DFT results

Compound  Space group  Case  Method  Remark  Result
tetragonal AuBe15Ge16P32  P-4, #81  -  r2SCAN  -  shear modulus of elasticity 56 GPa; Young's modulus E 140 GPa
orthorhombic ordered CdTe0.25Se0.75  Pmm2, #25  C at the Te position (CTe)  the study of a defect (r²SCAN+rVV10, against HSE06's band edges)  -  ΔE_f of the defect at midgap under optimal growth conditions for its formation 4.53 eV
MoSi2-type TaNi2  -  -  r2SCAN  -  K_0 235 GPa
tetragonal ErAu2  I4/mmm, #139  (110) facet  RPBE  -  RPBE E_ads(CO2, molecular) -0.48 eV
Ag2ZnSnS4  I-42m  -  HSE06  -  computed band-gap energy 1.35 eV
rhombohedral MgSbO3  R3, #146  -  r2SCAN  -  density 5.50 g/cm³; decomposition energy (negative if stable) 162 meV atom⁻¹; cohesive energy (E_coh) 4.52 eV per atom
tetragonal Tb2HfAl9  P4/mmm, #123  -  r2SCAN  -  density 5.60 g/cm³; decomposition energy (negative if stable) 28 meV atom⁻¹; density of states at the Fermi energy 0.23 per eV per atom
trigonal Li2TeCl6  P-31m, #162  -  HSE06 with spin-orbit coupling  -  computed band-gap energy 3.11 eV
orthorhombic CuHg2AlTe4  Pmn2_1, #31  -  r2SCAN  -  K_0 46 GPa
orthorhombic Pr3UO7  Cmcm, #63  -  HSE06  4f levels left out  computed minimum direct band gap 3.63 eV; computed band gap with SOC 3.37 eV
monoclinic Sr2Pt3O8  C2/m, #12  -  r2SCAN  -  density 8.02 g/cm³; decomposition energy (negative if stable) -18 meV atom⁻¹; cohesive energy (E_coh) 4.83 eV per atom
cubic RuSi26C27  F-43m, #216  -  r2SCAN  -  magnetization M 0.00 Bohr magnetons per atom